Calculated properties

With r²SCAN+rVV10, we obtain for the reaction La-O + H2O → La-OH + H-O of one molecule with one La-O bond in amorphous phase of La₂Hf₂O₇ (at one 2.5 Å bond picked for a low product, with the attacked La bonded to 7 O, and the leaving O to 2 Hf and 1 La at angles of 105° and 108° to the bond, with the molecule beside it, before it reacts) (remark: a learned potential made the glass; other bonds change too) a Bader charge of the attacked La of 2.18 e, a Bader charge of the leaving O of -1.30 e, a Bader charge of the molecule's O of -1.34 e and a Bader charge of the transferred H of 0.66 e.

With r²SCAN+rVV10, we obtain for the reaction La-O + H2 → La-H + H-O of one molecule with one La-O bond in amorphous phase of La₂Si₂O₇ (reaction product at a typical 2.53 Å bond, attacked La 8-fold coordinated by O, leaving O bound to 4 La at 93°, 103° and 111° to the bond) (remark: a learned potential made the glass; other bonds change too) a Bader charge of the attacked La of 2.18 e, a Bader charge of the leaving O of -1.38 e, a Bader charge of the molecule's attacking H of -0.59 e and a Bader charge of the transferred H of 0.64 e.